Computed values

CoNaF4 (P2_1/c) by r2SCAN+U → average volume per atom 12.5 Å³ per atom
GaIr2Sc (P4/mmm) by r²SCAN → plasma energy ħω_p 3.59 eV, RMS Fermi velocity 4.41 ×10⁵ m/s, electrical resistivity times electron MFP 22.4 ×10⁻¹⁶ Ω m², minimum unscreened plasma frequency 1.03 eV, plasma frequency along the direction where it is highest 4.34 eV, ρλ product along the best axis 15.5 ×10⁻¹⁶ Ω m²
CuPd6V (P4/mmm) by r²SCAN → number of electrons in occupied 3d states per V atom 3.7, mean energy of the filled vanadium 3d states measured from the Fermi level -2.11 eV, number of electrons in occupied 4d states per Pd atom 9.3, mean energy of the filled palladium 4d states measured from the Fermi level -2.89 eV, number of electrons in occupied 3d states per Cu atom 9.8, mean energy of the filled copper 3d states measured from the Fermi level -1.97 eV
Ta3Zr (Cmmm) by r²SCAN (remark: metallic, and in good metals electrons carry most of the heat) → B/G 3.39, longitudinal sound velocity 4.03 km/s, S-wave velocity V_S 1.85 km/s, mean acoustic wave velocity 2.09 km/s, Debye temperature T_D 233 K, amorphous limit of the lattice thermal conductivity 0.60 W/mK